Calculated properties

HfZrVS6 (space group P312, #149), two-dimensional (2D) nanosheet, 1 layer thick
functional: HSE06+D3(BJ)
ionization energy: 6.77 eV

Nb3Ru4Cu (space group I4/mmm, #139), (100) facet, slab thickness = 11.0 Å
functional: HSE06
remark: doubtful: it includes the strain energy of another functional's geometry
specific surface energy: 2.69 J/m²